DFT results

- TiN in Fm-3m, No. 225, interstitial B (B_i), lowest-energy site, B coordinated by 3 N and 1 Ti: r2SCAN d_min(B-N) 1.52 Å, d_min(B-Ti) 1.96 Å, B offset from the nearest ideal Ti position 1.46 Å
- TaN in P-6m2, No. 187, B interstitial migration, B on the N site with that atom kicked out in the ground state, at the highest saddle point for 3D diffusion, where B has 1 N and 2 Ta neighbors: r2SCAN d_min(B-N) 1.50 Å, d_min(B-Ta) 1.92 Å, B offset from the nearest ideal Ta position 1.51 Å, jump length of B 1.65 Å